compound, symmetry, theory, result
Ba2ZnTeS5, "Cmc21, orthorhombic", r²SCAN+rVV10, electron mass (along a) 0.18 m_e; electron mass (along c) 0.95 m_e; electron mass (along b) 44 m_e
SrLa2ZrO6, "R3, rhombohedral", r2SCAN, electron mass (in the ab plane) 1.2 m_e; electron mass (along c) 0.63 m_e
K2Ag2MgCl6, "R-3m, rhombohedral", r²SCAN+rVV10, electron mass (in the ab plane) 0.33 m_e; electron mass (along c) 0.67 m_e
K2MnNb6Cl18, "R-3, rhombohedral", r²SCAN+U, electron mass (in the ab plane) 23 m_e; electron mass (along c) 18 m_e
BaYBS4, "P21/m, monoclinic", r2SCAN, electron mass (along b) 0.60 m_e; electron mass (at 15° from c) 0.66 m_e; electron mass (at 15° from the normal to the bc plane) 2.0 m_e
ZnInAlSe4, "I-4, tetragonal", r²SCAN+rVV10, electron mass (in the ab plane) 0.19 m_e; electron mass (along c) 0.22 m_e
RuHBr4, C2/c, r²SCAN+rVV10, electron mass (at 2° from c) 9.7 m_e; electron mass (along b) 31 m_e
Mg2O(SO4), C2/m, r2SCAN, electron mass (along b) 0.49 m_e; electron mass (at 6° from a) 0.51 m_e; electron mass (at 6° from the normal to the ab plane) 0.54 m_e
Li4HoEr3S8, "R-3m, rhombohedral", r2SCAN, electron mass (in the ab plane) 0.45 m_e; electron mass (along c) 0.58 m_e
Ba2CuO3, "Immm, orthorhombic", r2SCAN, electron mass (along b) 0.42 m_e; electron mass (along c) 11 m_e
C8H6N6NiZn, "C2/c, monoclinic", r²SCAN+rVV10, electron mass (at 19° from [101]) 2.0 m_e; electron mass (at 17° from [10−1]) 2.2 m_e; electron mass (along b) 2.8 m_e
CuMgPdO4, "Imma, orthorhombic", r2SCAN, electron mass (along c) 0.51 m_e; electron mass (along a) 0.65 m_e; electron mass (along b) 0.82 m_e
KAg5Cl6, "C2/m, monoclinic", r2SCAN, electron mass (along b) 0.35 m_e; electron mass (across that direction) 0.33 m_e
LiTlCl4, "P-42c, tetragonal", r²SCAN+rVV10, electron mass (in the ab plane) 0.62 m_e; electron mass (along c) 1.0 m_e
CsHgInF6, Imma, r2SCAN, electron mass (along a) 0.55 m_e; electron mass (along c) 0.68 m_e; electron mass (along b) 0.68 m_e
Na3Ca2NpS6, "C2/m, monoclinic", r2SCAN, electron mass (at 15° from [101]) 3.2 m_e; electron mass (along b) 3.3 m_e; electron mass (at 15° from [10−1]) 5.4 m_e
NaAc(SO4)2, "P-1, triclinic", r2SCAN, electron mass (at 17° from [111]) 0.47 m_e; electron mass (at 17° from [10−1]) 0.49 m_e; electron mass (at 20° from [1−10]) 0.50 m_e
NaPbBrF2, "P4mm, tetragonal", r2SCAN, electron mass (in the ab plane) 0.42 m_e; electron mass (along c) 1.0 m_e
Tl3CuZn2F9, "C2/m, monoclinic", r2SCAN, electron mass (along b) 1.5 m_e; electron mass (along c) 4.0 m_e
Fr5AmO6, C2/m, r2SCAN, electron mass (at 6° from [101]) 4.8 m_e; electron mass (along b) 11 m_e; electron mass (at 4° from [10−1]) 16 m_e
Al3Np(BO3)4, C2, r2SCAN, electron mass (at 5° from c) 12 m_e; electron mass (at 5° from the normal to the bc plane) 45 m_e
Na2USe4, "Cmmm, orthorhombic", r²SCAN+rVV10, electron mass (along c) 1.1 m_e
Ag8Cr3O12I2, P63/m, r2SCAN, electron mass (in the ab plane) 4.5 m_e; electron mass (along c) 8.2 m_e
CaSb10O10S6, "C2/c, monoclinic", r2SCAN, electron mass (at 4° from a) 1.4 m_e; electron mass (along b) 2.0 m_e; electron mass (at 4° from the normal to the ab plane) 6.5 m_e
KFeP2O7, P21/c, r²SCAN+U, electron mass (at 4° from [101]) 22 m_e
TlHgF6, "P-1, triclinic", r²SCAN+rVV10, electron mass (at 12° from [011]) 5.2 m_e; electron mass (at 7° from [01−1]) 16 m_e
MgPaI6, "C2/m, monoclinic", r²SCAN+rVV10, electron mass (along [101]) 4.1 m_e; electron mass (along [10−1]) 18 m_e
Tl3La2DyTe6, C2/m, r²SCAN+rVV10, electron mass (along a) 0.50 m_e; electron mass (along b) 0.86 m_e; electron mass (normal to the ab plane) 2.2 m_e
Zn2FeTaO6, "P21/m, monoclinic", r²SCAN+U, electron mass (along a) 4.4 m_e; electron mass (normal to the ab plane) 35 m_e
TlGaAl2Cl8, P-3m1, r²SCAN+rVV10, electron mass (in the ab plane) 0.62 m_e; electron mass (along c) 8.0 m_e
K2PdCl4F2, "I4/mmm, tetragonal", r2SCAN, electron mass (in the ab plane) 0.64 m_e; electron mass (along c) 8.8 m_e
BaSrAuN, "Cmcm, orthorhombic", r²SCAN+rVV10, electron mass (along a) 0.29 m_e; electron mass (along b) 0.43 m_e; electron mass (along c) 0.79 m_e